At the r²SCAN+rVV10 level, C₇H₁₂N₄O₅ (P2₁) shows a hole mass (at 20° from [10−1]) of 17 m_e, a hole mass (along b) of 26 m_e and a hole mass (at 7° from [101]) of 31 m_e.
According to r²SCAN, Lu₃TaO₇ (Cmcm) has an energy above hull of 47 meV/atom, a cohesive energy of 7.34 eV/atom, a density of 9.86 g/cm³ and a formation energy with spin-orbit coupling of -3.625 eV/atom.
At the r²SCAN+rVV10 level, CdPdBr₅ (C2/c) shows a mean Bader basin volume (Cd) of 18.5 Å³, a mean Bader basin volume (Pd) of 15.5 Å³ and a mean Bader basin volume (Br) of 32.2 Å³.
According to r²SCAN, HfTaN (C2/m) has a shear modulus of 140 GPa, a Young's modulus of 353 GPa, a Poisson ratio of 0.26, a density of 14.5 g/cm³, a hydrostatic bulk modulus of 244 GPa and a universal anisotropy index of 0.49.
According to HSE06, Ba3Ge2Bi (Pmc21) has a theoretical band gap with spin-orbit coupling of 0.00 eV.
At the r²SCAN level, Zr2NbPt (P4/mmm) shows a states at the Fermi level of 0.85 per eV per atom.
At the r²SCAN level, BaScMg₄ (F4̄3m) shows a field gradient Vzz (Ba) of 0.00 ×10²¹ V/m², a field gradient Vzz (Sc) of 0.00 ×10²¹ V/m², a field gradient Vzz (Mg) of 0.11 ×10²¹ V/m², a field gradient's asymmetry (Mg) of 0.00, a quadrupole coupling size (Mg) of 0.552 MHz and a highest NQR line (Mg) of 0.165 MHz.
According to r²SCAN, V4Ni2Rh3 (C2/m) has a mean Bader charge (V) of 1.00 e, a mean Bader charge (Ni) of -0.48 e and a mean Bader charge (Rh) of -1.01 e.